Sc₈Ru₂Ga [Imm2, No. 44] / r²SCAN / average QTAIM charge of Sc: 1.27 e / average QTAIM charge of Ru: -3.74 e / average QTAIM charge of Ga: -2.65 e
LaScZn₁₇ [R3m, No. 160] / r²SCAN / average QTAIM charge of La: 1.36 e / average QTAIM charge of Sc: 1.53 e / average QTAIM charge of Zn: -0.17 e
LaMgRu [Cmce] / r²SCAN / average QTAIM charge of La: 0.97 e / average QTAIM charge of Mg: 1.33 e / average QTAIM charge of Ru: -2.30 e
ScTiPd₂ [Fm3̄m, No. 225] / r²SCAN / average QTAIM charge of Sc: 1.61 e / average QTAIM charge of Ti: 1.37 e / average QTAIM charge of Pd: -1.49 e
C6H4AgNO2 [P21/c] / r²SCAN+rVV10 / average QTAIM charge of Ag: 0.65 e / average QTAIM charge of C: 0.45 e / average QTAIM charge of O: -1.24 e / average QTAIM charge of N: -1.31 e / average QTAIM charge of H: 0.10 e
KPu(PO4)2 [C2/m] / r²SCAN+U / average QTAIM charge of K: 0.92 e / average QTAIM charge of Pu: 2.80 e / average QTAIM charge of P: 3.86 e / average QTAIM charge of O: -1.43 e
Ba4MgRe2O12 [R3m] / r²SCAN / average QTAIM charge of Ba: 1.64 e / average QTAIM charge of Mg: 1.75 e / average QTAIM charge of Re: 3.06 e / average QTAIM charge of O: -1.20 e
Nd5As4O12Cl3 [P2/c] / r²SCAN / average QTAIM charge of Nd: 2.26 e / average QTAIM charge of As: 1.76 e / average QTAIM charge of O: -1.33 e / average QTAIM charge of Cl: -0.78 e